At the rVV10 level, C₁₄H₁₂N₂O₄ (space group No. 2) (remark: doubtful) shows an effective mass of electrons of 3.39 m0. At the PBEsol+U+SOC level, GdAlH6 (space group R-3m) shows an effective mass of electrons of 0.26 m0. At the rMGGAC level, Ga₂Si₂Se₇ (space group No. 12) shows an effective mass of electrons of 0.42 m0. According to TASK, MgCd₃Se₂Te₂ (space group No. 35) has an effective mass of electrons of 0.18 m0. According to LAK, CsTaSb₂O₈ (space group No. 12) (remark: doubtful) has an effective mass of electrons of 0.95 m0. At the r2SCAN+rVV10 level, C₂H₇N₃S₂ (space group No. 2) (at 2 GPa) shows an effective mass of electrons of 1.43 m0. At the r2SCAN+D3(BJ) level, Al₆Se₅S (space group No. 156) (at 1.5 GPa) shows an effective mass of electrons of 0.44 m0. At the rVV10 level, C₈H₆CrO₄ (space group No. 2) (remark: doubtful) shows an effective mass of electrons of 5.31 m0. According to r2SCAN+D3(BJ)-ATM, C₄H₁₀N₄S₂ (space group No. 2) (at 4 GPa) (remark: doubtful) has an effective mass of electrons of 2.19 m0. According to HSE06+D3, CCl₃F₃Si (space group No. 12) has an effective mass of electrons of 1.31 m0. At the rVV10 level, tetragonal urea (CH₄N₂O) (at 1 GPa) shows an effective mass of electrons of 0.74 m0. According to LDA, CH₇F₅N₆O₂S (space group No. 2) (at 1 GPa) has an effective mass of electrons of 4.91 m0. At the r2SCAN level, LiCN (space group No. 62) (+1.2% shear strain between [001] and [010]) shows an effective mass of electrons of 1.07 m0. At the r2SCAN level, Cu₂InAlS₂Se₂ (space group No. 1) (at 6 GPa) shows an effective mass of electrons of 0.17 m0. At the r2SCAN level, SrCaO₂ (space group No. 166) (-2% biaxial strain in the (0001) plane) shows an effective mass of electrons of 0.53 m0. At the LDA level, Ga₇AlTeSe₇ (space group No. 156) shows an effective mass of electrons of 0.12 m0. According to r2SCAN, Ba3Hf2S7 (space group I4/mmm) (+3.6% shear strain between [110] and [001]) has an effective mass of electrons of 0.28 m0. At the r2SCAN level, Li₂ZnBr₂I₂ (space group No. 1) (+1% uniaxial strain along [010]) shows an effective mass of electrons of 0.42 m0. At the PBEsol+D3(BJ) level, AlSbSSe₃ (space group No. 1) shows an effective mass of electrons of 0.76 m0. At the TPSS level, CsCl-type SrTe (space group Pm-3m) (at 1 GPa) shows an effective mass of electrons of 0.36 m0. At the vdW-DF-C09 level, Na₂YLaTe₄ (space group No. 10) (remark: doubtful) shows an effective mass of electrons of 0.43 m0. At the vdW-DF level, Cs₂PtTe₂ (space group No. 71) shows an effective mass of electrons of 0.59 m0. At the LDA level, La₂GeBr₂ (space group No. 166) shows an effective mass of electrons of 0.35 m0. At the PBEsol level, a 2D slab of InSiTe₃ (-3% biaxial strain in its plane) (remark: doubtful) shows an effective mass of electrons of 0.31 m0.